Simulation summary

Q: What does B3LYP-D4/C-PCM with 12 explicit outer waters give for [Ru(C3H2O4)(H2O)4] (solvent: water) (octahedral, singlet, ligand bound by 2 carboxyl O; ligand, in any protonation state: malonate)?
A: The average bond distance between Ru and the carboxyl O of the ligand is 2.080 Å, the Ru–water bond distance (avg.) is 2.163 Å, the total number of HBs donated to the outer solvating waters is 8 and the number of hydrogen bonds accepted from outer-sphere water molecules is 8.

Q: What does B3LYP-D4/C-PCM with 12 explicit outer waters give for [Ru(C2HO4)(H2O)5]²⁺ in aqueous solution (octahedral, doublet, ligand bound by 1 carboxyl O, protonated at carboxyl O; ligand, in any protonation state: oxalate) (remark: a structure keeps a stray imaginary mode)?
A: The average bond distance between Ru and the carboxyl O of the ligand is 2.048 Å, the Ru–water bond distance (avg.) is 2.050 Å, the total number of HBs donated to the outer solvating waters is 10 and the number of hydrogen bonds accepted from outer-sphere water molecules is 3.

Task: estimate the B3LYP-D4/C-PCM with 12 explicit outer waters result for aqueous [Ru(C2H4NO2)2(H2O)2]⁺ (octahedral, doublet, ligand bound by 2 amine N and 2 carboxyl O; ligand, in any protonation state: glycinate).
Answer: average bond distance between Ru and the carboxyl O of the ligand 2.013 Å, d_av(Ru–N_amine) 2.120 Å, Ru–water bond distance (avg.) 2.063 Å, total number of HBs donated to the outer solvating waters 6 and number of hydrogen bonds accepted from outer-sphere water molecules 4

Q: What does B3LYP-D4/C-PCM with 12 explicit outer waters give for aqueous [Ru(C4H3O4)(OH)(H2O)4]⁺ (octahedral, doublet, ligand bound by 1 carboxyl O, protonated at carboxyl O; ligand, in any protonation state: maleate)?
A: The average bond distance between Ru and the carboxyl O of the ligand is 2.094 Å, the mean Ru–OH bond distance is 1.955 Å, the Ru–water bond distance (avg.) is 2.078 Å, the total number of HBs donated to the outer solvating waters is 7 and the number of hydrogen bonds accepted from outer-sphere water molecules is 3.

Q: What does B3LYP-D4/C-PCM with 12 explicit outer waters give for [Ru(C3H2O4)(OH)(H2O)3] (solvent: water) (octahedral, doublet, ligand bound by 2 carboxyl O; ligand, in any protonation state: malonate)?
A: The average bond distance between Ru and the carboxyl O of the ligand is 2.031 Å, the mean Ru–OH bond distance is 1.950 Å, the Ru–water bond distance (avg.) is 2.105 Å, the total number of HBs donated to the outer solvating waters is 6 and the number of hydrogen bonds accepted from outer-sphere water molecules is 6.